crystal	space group	system	method	result
LuScO2Br2	P4mm, #99	-3.6% biaxial strain in the (001) plane	SevenNet-l3i5+D3(BJ) (machine-learned potential)	min. optical phonon freq. at Γ (imag. as negative) 61.41 cm-1
2H-SiC	P63mc	+1.2% biaxial strain in the (10-10) plane	AM05	min. optical phonon freq. at Γ (imag. as negative) 252.9 cm-1
RbNaH2O2	Pm, #6	+1% biaxial strain in the (001) plane	SevenNet-0 (machine-learned potential)	min. optical phonon freq. at Γ (imag. as negative) 67.58 cm-1
Y2S2Te	I41md	-	PBE	min. optical phonon freq. at Γ (imag. as negative) -40.78 cm-1; one-third of the trace of the high-frequency dielectric tensor 4.692; polarization-averaged long-wavelength refractive index 2.166
GeSi2O6	C2	+3% uniaxial strain along [100]	PBE	min. optical phonon freq. at Γ (imag. as negative) 106.2 cm-1
ZnCdTa2O7	Imma	-	MACE-MPA-0 (machine-learned potential)	min. optical phonon freq. at Γ (imag. as negative) -105.9 cm-1
AgCuHgI4	P222, #16	+2.4% biaxial strain in the (100) plane	GFN1-xTB (tight binding)	min. optical phonon freq. at Γ (imag. as negative) 42.50 cm-1
AlB4Sb5	R3m, #160	-	PET-MAD-S 1.6 (machine-learned potential)	min. optical phonon freq. at Γ (imag. as negative) 48.60 cm-1
InAlMgO4	R3m, #160	-	PBEsol	min. optical phonon freq. at Γ (imag. as negative) 117.4 cm-1; one-third of the trace of the high-frequency dielectric tensor 3.642; polarization-averaged long-wavelength refractive index 1.908; birefringence (ne − no) -0.090
lead(II) selenide	-	atomically thin sheet, +1% biaxial strain in its plane	GFN1-xTB (tight binding)	min. optical phonon freq. at Γ (imag. as negative) 28.09 cm-1
cubic strontium tin oxide	Pm-3m, #221	-	PET-OMat-S (machine-learned potential)	min. optical phonon freq. at Γ (imag. as negative) 55.71 cm-1
Zr2Co2AsSb	R3m, #160	-	PBE	min. optical phonon freq. at Γ (imag. as negative) 129.7 cm-1